Task: estimate the DFT (r2SCAN) result for SrBeAsH [P3m1].
Answer: E_f -0.87 eV per atom

Q: What does optB88-vdW give for ScHfIr₂ [I4/mmm, No. 139] (remark: doubtful: it includes the strain energy of another functional's geometry)?
A: The E_f is -1.07 eV per atom.